1. lone Cu adatom on the Zn-alloyed Al(111) surface, with Zn in 25% of top-layer sites: r2SCAN+rVV10 (remark: this method missed its lab check on metal adatoms; the added element's arrangement is assumed) adatom adsorption energy, E_ads = E(slab+atom) − E(slab) − E(atom) -3.102 eV
2. lone In ad-atom on Ta(110): PBEsol (remark: the same calculation in r2SCAN+rVV10 missed its lab check on metal adatoms) adatom adsorption energy, E_ads = E(slab+atom) − E(slab) − E(atom) -3.138 eV
3. lone In ad-atom directly on RuAl(110), with no layer in between: rev-vdW-DF2 (remark: the same calculation in r2SCAN+rVV10 missed its lab check on metal adatoms) adatom adsorption energy, E_ads = E(slab+atom) − E(slab) − E(atom) -3.285 eV
4. lone Au ad-atom on Ir(100): PBEsol (remark: the same calculation in r2SCAN+rVV10 missed its lab check on metal adatoms) adatom adsorption energy, E_ads = E(slab+atom) − E(slab) − E(atom) -4.067 eV
5. lone Al ad-atom on Mo(211): PBEsol (remark: the same calculation in r2SCAN+rVV10 missed its lab check on metal adatoms) adatom adsorption energy, E_ads = E(slab+atom) − E(slab) − E(atom) -4.867 eV
6. isolated Y adatom on a 1T-SnS2 monolayer: r2SCAN+rVV10 (remark: this method missed its lab check on metal adatoms; may depend on the cell and k-mesh) adatom adsorption energy, E_ads = E(slab+atom) − E(slab) − E(atom) -6.008 eV
7. lone Pb ad-atom on Ru(10-10): PBEsol (remark: the same calculation in r2SCAN+rVV10 missed its lab check on metal adatoms) adatom adsorption energy, E_ads = E(slab+atom) − E(slab) − E(atom) -5.057 eV
8. lone Ni ad-atom on Mg(0001): r2SCAN+rVV10 (remark: this method missed its lab check on metal adatoms; the adatom is metastable, as it's lower once it enters or rearranges the surface) adatom adsorption energy, E_ads = E(slab+atom) − E(slab) − E(atom) -2.881 eV
9. a single Zr adatom on bare anatase TiO2(101): rev-vdW-DF2 (remark: the same calculation in r2SCAN+rVV10 missed its lab check on metal adatoms; the adatom is metastable, as it's lower once it enters or rearranges the surface) adatom adsorption energy, E_ads = E(slab+atom) − E(slab) − E(atom) -6.617 eV
10. a single Si adatom on Nb(100): RPBE (remark: not checked against measurements) adatom adsorption energy, E_ads = E(slab+atom) − E(slab) − E(atom) -6.157 eV
11. lone Sn ad-atom on W(110): RPBE (remark: the same calculation in r2SCAN+rVV10 missed its lab check on metal adatoms) adatom adsorption energy, E_ads = E(slab+atom) − E(slab) − E(atom) -3.973 eV
12. single Ru adatom on 3% biaxially tensile-strained Au(111): r2SCAN+rVV10 (remark: this method missed its lab check on metal adatoms; the adatom is metastable, as it's lower once it enters or rearranges the surface) adatom adsorption energy, E_ads = E(slab+atom) − E(slab) − E(atom) -3.506 eV
13. a single W adatom on one layer of pseudomorphic Ru on Pt(111): RPBE (remark: the same calculation in r2SCAN+rVV10 missed its lab check on metal adatoms; the adatom is metastable, as it's lower once it enters or rearranges the surface; the added element's arrangement is assumed) adatom adsorption energy, E_ads = E(slab+atom) − E(slab) − E(atom) -7.274 eV
14. single magnesium adatom on 4H-SiC(0001) bearing one H on each top Si atom: rev-vdW-DF2 (remark: the same calculation in r2SCAN+rVV10 missed its lab check on metal adatoms) adatom adsorption energy, E_ads = E(slab+atom) − E(slab) − E(atom) -0.125 eV
15. single Ir adatom on monolayer h-BN under 1.5% of biaxial tension: PBEsol (remark: the same calculation in r2SCAN+rVV10 missed its lab check on metal adatoms; functionals disagree on its spin) adatom adsorption energy, E_ads = E(slab+atom) − E(slab) − E(atom) -1.752 eV
16. single W atom adsorbed on the Cu(111) surface at 1/4 ML I coverage: r2SCAN+rVV10 (remark: this method missed its lab check on metal adatoms; the adatom is metastable, as it's lower once it enters or rearranges the surface; functionals disagree on its spin; the added element's arrangement is assumed) adatom adsorption energy, E_ads = E(slab+atom) − E(slab) − E(atom) -4.814 eV
17. a single Mn adatom on Os(0001): r2SCAN+rVV10 (remark: this method missed its lab check on metal adatoms) adatom adsorption energy, E_ads = E(slab+atom) − E(slab) − E(atom) -3.895 eV
18. a single Sb adatom on bare tetragonal W2N(001), of the β-Mo2N type: r2SCAN+rVV10 (remark: not checked against measurements; the slab's magnetism may be an artefact; the surface is metastable, as it has a lower form) adatom adsorption energy, E_ads = E(slab+atom) − E(slab) − E(atom) -5.112 eV
19. lone Co ad-atom directly on NiAl(110), with no layer in between: r2SCAN+rVV10 (remark: this method missed its lab check on metal adatoms) adatom adsorption energy, E_ads = E(slab+atom) − E(slab) − E(atom) -3.650 eV
20. a single Mn adatom on Rh(111) under 3% of biaxial tension: r2SCAN+rVV10 (remark: this method missed its lab check on metal adatoms; the slab's magnetism may be an artefact) adatom adsorption energy, E_ads = E(slab+atom) − E(slab) − E(atom) -3.775 eV
21. lone C ad-atom on Pd(100): RPBE (remark: not checked against measurements; the program warned about an electronic state; the slab's magnetism may be an artefact) adatom adsorption energy, E_ads = E(slab+atom) − E(slab) − E(atom) -7.539 eV
22. single Hf_ad on clean NiSi(010) (standard Pnma setting, b shorter than a and c): RPBE (remark: the same calculation in r2SCAN+rVV10 missed its lab check on metal adatoms; a lower site may have been missed; the adatom is metastable, as it's lower once it enters or rearranges the surface; the thin slab distorts; the surface is metastable, as it has a lower form) adatom adsorption energy, E_ads = E(slab+atom) − E(slab) − E(atom) -6.260 eV
23. lone Ir ad-atom on Zr(0001): RPBE (remark: the same calculation in r2SCAN+rVV10 missed its lab check on metal adatoms; the adatom is metastable, as it's lower once it enters or rearranges the surface; the program warned about an electronic state; the slab's magnetism may be an artefact) adatom adsorption energy, E_ads = E(slab+atom) − E(slab) − E(atom) -7.667 eV
24. a single Ir adatom on graphene under 3% of biaxial tension: PBEsol (remark: the same calculation in r2SCAN+rVV10 missed its lab check on metal adatoms) adatom adsorption energy, E_ads = E(slab+atom) − E(slab) − E(atom) -2.281 eV